DFT results

At the RPBE//r2SCAN+rVV10 level, the etch step (*Si)(*SiH)2SiH + Br(g) → (*Si)(*SiH)2Si• + HBr(g) (Br• taking H) on H-Si(110) surface with each top Si atom singly terminated (simulation box with 1.25 nm² in-plane area) (remark: not checked against measurements; without the halogen atom's spin-orbit coupling) shows a ΣE(isolated products) − ΣE(isolated reactants) of -0.54 eV and a reaction energy before product desorption (relative to isolated reactants) of -0.58 eV.
At the PBEsol level, a cluster of 6 Mo atoms on the bare monoclinic WO$_{3}$(001) surface (best structure from the search, no reaction with the substrate) (remark: the same calculation in r2SCAN+rVV10 missed its lab check; an atom lies within the surface; includes the cost of raising sunken adatoms to the surface; rests on an intact structure that is metastable against reacting with the surface) shows a binding energy per atom relative to isolated adatoms (positive = bound) of -0.43 eV and a reaction energy for cluster(N) → cluster(N−1) + isolated adatom, all adsorbed of -0.26 eV.
According to LAK on r2SCAN geometries, an O atom (bonded to 4 In; 3.49 Å from the defect) at an O vacancy (charge 0; the missing O was bonded to 3 In; nearest metals In at 2.3 Å, In at 2.3 Å, In at 2.4 Å, In at 2.8 Å and In at 3.2 Å) in amorphous InZnO_x (In/Zn = 5/1) (remark: such values missed their lab check; a learned potential made the glass) has a ¹⁷O C_Q of 1.67 MHz.
At the RPBE on r2SCAN geometries level, a Nb$_{Co}$ center in cobalt disilicide in #225 (remark: not checked against measurements) shows a defect formation energy of dissolved Nb, chemical potentials fixed by bulk Nb and bulk Co of 2.53 eV.
According to HSE06, a Pt$_{Al}$ center in wurtzite aluminum nitride (total magnetic moment 2 μB for q = +1 and 3 μB for q = 0) has a mass-weighted structural difference ΔQ = (Σ m$_{i}$ ΔR_i²)^½ between charge states +1 and 0 of 3.30 amu^½ Å and a peak atomic displacement for the +1/0 charge-state pair of 0.27 Å.
According to PBEsol, a 5-atom Co cluster on β-Si3N4(10-10) with 4.5 NH2 and 4.5 NH per nm² (lowest form found, unreacted with the surface) (remark: the same calculation in r2SCAN+rVV10 missed its lab check; may include a change of the surface itself; an atom lies within the surface; rests on an intact structure that is metastable against reacting with the surface) has a reaction energy for cluster(N) → cluster(N−1) + isolated adatom, all adsorbed of 3.16 eV.
According to HSE06 on r2SCAN geometries, an In atom (bonded to 6 O; 3.81 Å from the defect) at interstitial H (charge +1; as a hydroxyl; nearest metals In at 2.4 Å, In at 2.7 Å, In at 2.8 Å, In at 2.9 Å and In at 3.7 Å) in amorphous In$_{2}$O$_{3}$ (a-In$_{2}$O$_{3}$) (remark: such values missed their lab check, which had only other elements; a learned potential made the glass) has a quadrupole coupling constant C_Q of ¹¹⁵In of 176 MHz.
At the PBEsol on HSE06 geometries level, an Ir$_{Hf}$ center in monoclinic hafnium oxide in #14 (charge +2, spin 3/2, about C1 symmetry, nucleus: O with 1 Ir at 1.86 Å and 2 Hf at 2.17 to 2.23 Å, 1.86 Å from the atom with the most spin) (remark: the ground state is unsure) shows an isotropic hyperfine interaction with the oxygen-17 nucleus of -4.59 MHz, an anisotropic part b of the ¹⁷O hyperfine interaction (A∥ = a$_{iso}$ + 2b) of 7.78 MHz, a ¹⁷O NQCC of -4.73 MHz and a net unpaired spin inside the atomic Voronoi polyhedron of 0.295 electrons.
According to r2SCAN on r2SCAN+rVV10 geometries, a C atom (in a molecule with no bond to the surface; bonded to O and Co; one of 6 alike) of intact adsorbed dicobalt hexacarbonyl tert-butylacetylene on hydroxyl-terminated α-Al$_{2}$O$_{3}$(0001) at a bridging OH coverage of 15.3 nm⁻² (surface coverage 0.73 nm⁻²) (remark: less sure, as electrons probably drifted into a level that the hole pulls down) has a Bader charge of C with the core hole (hole charge included) of 0.44 e and an extra electrons in the adsorbate's Bader volumes with the core hole relative to the ground state (overestimate of charge transfer) of 0.08.
At the HSE06 level, a near-interface C dangling bond with three Si back-bonds at SiO$_{2}$ on both polar faces of 4H-SiC, in model 3 (0.8 Å into the 4H-SiC from interface 2, the C face, (000-1), of 4H-SiC against SiO2, total charge 0, reaction: C-H → bare C + H on a nearby anion) (remark: one path at one site in one model; this method missed its lab check) shows an E$_{TS}$ − E$_{IS}$ of 2.99 eV.
At the rev-vdW-DF2 level, the band of the antisymmetric C-H stretch of CH3 bonded to Ga (4 modes per cell) at the reacting site after the step O-SiMe3* + GaMe3 → O-GaMe2* + SiMe4 (earlier: SiMe3(NMe2) binds at O-H and loses NMe2 as HNMe2) on OH-terminated α-cristobalite SiO$_{2}$(101) with 4.9 single Si-OH groups per nm² (computational cell 1.6 nm² in area) (remark: not checked against measurements; the product may have lower forms) shows an IR intensity per cell with the field normal to the surface of 9.4 km/mol.
According to r2SCAN+rVV10, the removal of one surface atom as NH3(g) on GaN(10$\bar{1}$0) with one OH on each top Ga and one H on each top N, after adsorption of 2.0 HF per nm² (periodic surface cell, 0.99 nm² in area) (remark: not checked against measurements; a rebuilt layer, which a real surface needn't reach; an upper bound) has an energy cost of removal at the easiest site found, with any ligands abstracted from the surface of 0.97 eV.
According to r²SCAN, a free-standing 0.9 nm thick (100) film of HfN in Fm-3m (4 atomic layers) has an optimized spacing between layers 1 and 2, counted from the top surface of 2.224 Å, an optimized spacing between layers 2 and 3, counted from the top surface of 2.265 Å and an optimized spacing between layers 3 and 4, counted from the top surface of 2.224 Å.
At the PBEsol level, polar Pca2₁ HfO$_{2}$ with cation-site fractions of 3.12% Mg and 3.12% W (zero external stress, random alloy modelled by one Hf$_{30}$MgWO$_{64}$ SQS) shows a mean static dielectric constant at fixed strain of 23.0, a low-frequency dielectric constant along [100], the long axis, at constant strain of 20.6, a static relative permittivity ε$_{r}$ along the b axis at constant strain of 25.2 and a static k value along the polar c axis at fixed strain of 23.3.
At the HSE06 on r2SCAN geometries level, an O atom (bonded to 3 Ga; 3.38 Å from the defect) at an O vacancy holding one H (charge +1; as H on metal; the missing O was bonded to 1 In and 2 Ga; nearest metals Ga at 1.9 Å, Ga at 1.9 Å, In at 2.4 Å, In at 3.4 Å and Ga at 3.5 Å) in amorphous InGaO_x (In/Ga = 1/1) (remark: such values missed their lab check; a learned potential made the glass) shows a ¹⁷O C_Q of 5.25 MHz.
According to rev-vdW-DF2, the splitting of surface-bound SiH$_{3}$Cl into adsorbed SiH$_{2}$Cl and one hydrogen adatom on the silicon-terminated (112) face of tetragonal WSi$_{2}$ precovered with 6.4 bromine atoms per square nanometer (slab area 1.24 × 10⁻¹⁴ cm² per cell) (remark: this method missed its lab check on clean surfaces' barriers; the layer has a lower arrangement that the search missed; the surface itself rearranges; the layer rearranges into a higher form than its reference, and a lower one may exist) has an apparent activation energy relative to the gas-phase reactant of 0.89 eV.